First-principles data

When Mo6Al7 (space group R-3m, No. 166) (+1.6% uniaxial strain along [11-20], other dimensions held) is calculated with SevenNet-0 (machine-learned potential), the energy relative to the unstrained structure is 0.760 meV/atom and the σ (uniaxial, tension positive) is 2.591 GPa.